DFT results

HSE06 run on In5AsSb4 in R3m (remark: doubtful: it includes the strain energy of another functional's geometry) finished: ΔE_f = -0.24 eV atom⁻¹
PET-MAD-S 1.6 (machine-learned potential) run on MgAl2SnAs4 in I-42m finished: cell volume per atom = 25.2 Å³/atom
HISS run on Ga5P2As2Sb in R3m finished: m_e* = 0.13 mₑ
PBEsol+D3 run on Mg2CdTeSe2 in Cc (remark: doubtful: it includes the strain energy of another functional's geometry) finished: enthalpy of mixing ΔH_mix from the Cc end members Mg2CdTe3 and Mg2CdSe3 = 13.15 meV/atom
PET-MAD-S 1.6 (machine-learned potential) run on TaNb2VN4 in P3m1 finished: lowest optical phonon frequency at Γ (imaginary shown as negative) = 114.2 cm^-1
SevenNet-l3i5 (machine-learned potential) run on Fe2C in I4/mcm, on the lattice of Fe2B (remark: without LO-TO splitting) finished: ω_max(Γ) = 267 cm^-1
r²SCAN run on PbGe2Te3 in Cm, -1% biaxial strain in the (001) plane finished: distance from Te to its farthest first-shell neighbor = 3.574 Å, (001) out-of-plane strain = 1.032 %
r²SCAN run on K3ZnF6 in P-1, +3% biaxial strain in the (001) plane finished: cell volume per atom = 16.4 Å³/atom
r²SCAN run on CaCo2Ge2 in I4/mmm finished: ΔE_f = -0.41 eV atom⁻¹
LAK run on FrLaS2 in P63/mmc finished: m_e* = 0.58 mₑ
LDA run on Ti2VSi2Ge in Cmmm (remark: doubtful: it includes the strain energy of another functional's geometry) finished: ΔE_f = -0.49 eV atom⁻¹
PBEsol run on wurtz-stannite Cu2CdSiS4, +1.5% uniaxial strain along [010] (remark: doubtful) finished: ε_s = 10.1
HSE06 run on Be2Mg3Se5 in R3m finished: ΔE_f = -1.13 eV atom⁻¹
PET-OMAD-S (machine-learned potential) run on Pb4SnSTe4 in R-3m, -1% biaxial strain in the (10-10) plane (remark: without LO-TO splitting) finished: ω_max(Γ) = 184 cm^-1
r²SCAN run on B11 TiAu in P4/nmm finished: aggregate shear-wave velocity V_S = 2.367 km/s, Debye temperature Θ_D from the average sound velocity = 307.4 K
LDA run on Ba6SnGeO2 in Fm-3m finished: G_Hill = 29.15 GPa, Young's modulus E in the Hill approximation = 72.35 GPa, highest phonon frequency at q = 0 for the cell used in the calculation = 329.4 cm^-1, Hill-averaged Poisson ratio = 0.241, longitudinal acoustic velocity (polycrystalline average) = 3.834 km/s, aggregate shear-wave velocity V_S = 2.239 km/s
PBEsol run on AgAl2S3I in Cm (remark: without LO-TO splitting) finished: ω_max(Γ) = 454 cm^-1
PET-OMat-S (machine-learned potential) run on RbScGeBr3Cl3 in P1 finished: ΔE_f = -1.70 eV atom⁻¹
r²SCAN run on NiAs-type IrSn in P63/mmc, at 6 GPa finished: mean density of states in a window of roughly ±0.2 eV centred on E_F = 0.346 states/eV per atom, average band velocity magnitude at E_F = 8.713 10⁵ m/s
HSE06 run on InGa3AlP5 in Imm2 finished: computed minimum direct energy gap = 2.121 eV
r²SCAN+rVV10 run on monoclinic As2Se3 in P21/c, -3% uniaxial strain along [001] finished: E_strained − E_unstrained = 5.910 meV/atom, uniaxial stress (tension positive) = -2.323 GPa
LDA run on SnPS3 in R-3 (remark: without LO-TO splitting) finished: ω_max(Γ) = 553 cm^-1
PBEsol run on In2Ga2AlAs5 in I-4m2 finished: elastic constant C33 = 95.44 GPa, elastic constant C44 = 44.04 GPa, Hill-averaged Poisson ratio = 0.272, H_V (empirical estimate) = 5.187 GPa, longitudinal acoustic velocity (polycrystalline average) = 4.611 km/s, aggregate shear-wave velocity V_S = 2.582 km/s
LDA run on α-PbO, +1.6% uniaxial strain along [100], other dimensions held finished: lowest optical phonon frequency at Γ (imaginary shown as negative) = 89.75 cm^-1